Computed values

* ZrPN3 (space group C2/c), at a temperature of 300 K: r²SCAN lattice thermal conductivity 8.6 W/(m K), isotopically pure lattice thermal conductivity 8.7 W/(m K), lattice thermal conductivity in 100 nm grains 5.2 W/(m K), lattice thermal diffusivity 3.6 mm²/s, isochoric heat capacity 2.36 MJ/(m³ K), heat capacity weighted anharmonic linewidth percent of frequency 1.4
* CdCN2 (space group R-3m): r²SCAN mean static permittivity 10.9, mean polar phonon 49 meV, mean phonon 65 meV
* Sr-Pt-In compound SrPtIn6 (space group P4/mmm): r²SCAN superconducting gap 0.017 meV, London penetration depth 46 nm, coherence length 8100 nm, Sommerfeld coefficient with phonon enhancement 7.7 mJ/(K² mol of formula units), states of both spins at Fermi level 0.30 per eV per atom, plasma energy 5.1 eV
* AgCuIn2Sn2S8 (space group Imm2): r²SCAN+SOC (remark: The undoped crystal's own electrons and holes change the coefficient by 10 μV/K or more up to 10¹⁸ per cm³ at 600 K and up to 10¹⁹ at 900 K, and the second set's often at heavier doping and lower temperature too. Those values, of which some even have their sign reversed, hang on the gap, and on giving electrons and holes the same relaxation time. r2SCAN usually makes a gap too narrow. HSE06 gives these bands a gap of 1.38 eV) undoped Seebeck coefficient with scattering by density of states (600 K) -537 μV/K, undoped Seebeck coefficient with scattering by density of states (900 K) -338 μV/K
* Sm2Ta2O7Cl2 (space group C2/m): r²SCAN isochoric specific heat at 298 K 0.309 J/(g K)
* gadolinium copper oxide (GdCu2O4) (space group C2/c), at a temperature of 300 K: r²SCAN median free path (heat carriers) 93 nm, median speed (heat carriers) 2.9 km/s, median lifetime (heat carriers) 27 ps
* BaLaAuTeSe2 (space group Cmcm), positive charge carriers (holes): r²SCAN+SOC Seebeck coefficient at 300 K (doping 1e+18 per cm³) 489 μV/K, Seebeck coefficient at 300 K (doping 1e+19 per cm³) 295 μV/K, Seebeck coefficient at 300 K (doping 1e+20 per cm³) 127 μV/K, Seebeck coefficient at 300 K (doping 1e+21 per cm³) 31 μV/K
* CuMg2GaS4 (space group I-42m): r²SCAN (remark: signs depend on the cell's orientation) Pockels coefficient (r63) 0.60 pm/V, Pockels coefficient (r41) -0.31 pm/V